## RuTeSe (P213)
r2SCAN+rVV10 results
ρ: 8.61 g/cc
formation energy with respect to competing phases: 12 meV atom⁻¹
energy of cohesion: 4.44 eV/atom

## NaIrSe2 (Fd-3m)
r2SCAN+rVV10 results
ρ: 7.84 g/cc
formation energy with respect to competing phases: 35 meV atom⁻¹
energy of cohesion: 4.23 eV/atom

## Sr2PdO3 (Immm)
r2SCAN meta-GGA results
ρ: 6.05 g/cc
formation energy with respect to competing phases: -39 meV atom⁻¹
energy of cohesion: 4.97 eV/atom
experimental value: density = 6.06 g/cm³ (X-ray density, X-ray powder diffraction)

## LaAl2N3 (Cmc21)
r2SCAN meta-GGA results
ρ: 4.93 g/cc
formation energy with respect to competing phases: 44 meV atom⁻¹
energy of cohesion: 5.81 eV/atom

## SrCaO2 (P4/mmm)
r2SCAN meta-GGA results
ρ: 4.25 g/cc
formation energy with respect to competing phases: 54 meV atom⁻¹
energy of cohesion: 5.43 eV/atom

## TiSnCl6 (R-3)
r2SCAN+rVV10 results
ρ: 3.16 g/cc
formation energy with respect to competing phases: 40 meV atom⁻¹
energy of cohesion: 3.63 eV/atom

## Pt2MoO4 (R-3m)
r2SCAN meta-GGA results
ρ: 9.94 g/cc
formation energy with respect to competing phases: 166 meV atom⁻¹
energy of cohesion: 5.21 eV/atom
DOS at EF: 0.12 per eV per atom

## RbCu3Sc2Te5 (Cmcm)
r2SCAN meta-GGA results
ρ: 5.83 g/cc
formation energy with respect to competing phases: 31 meV atom⁻¹
energy of cohesion: 3.77 eV/atom

## Ta2OsIr3Zn2 (P42/nnm)
r2SCAN meta-GGA results
ρ: 17.61 g/cc
formation energy with respect to competing phases: 37 meV atom⁻¹
energy of cohesion: 6.52 eV/atom
DOS at EF: 0.29 per eV per atom

## NbV2 (P63/mmc)
r2SCAN meta-GGA results
ρ: 7.15 g/cc
formation energy with respect to competing phases: -64 meV atom⁻¹
energy of cohesion: 5.30 eV/atom
DOS at EF: 0.84 per eV per atom

## Sc3Ni2Os4 (I41/amd)
r2SCAN meta-GGA results
ρ: 11.98 g/cc
formation energy with respect to competing phases: 21 meV atom⁻¹
energy of cohesion: 6.41 eV/atom
DOS at EF: 0.72 per eV per atom

## La2FeRhO6 (P21/c)
r2SCAN meta-GGA results
ρ: 7.20 g/cc
formation energy with respect to competing phases: -8 meV atom⁻¹
energy of cohesion: 6.10 eV/atom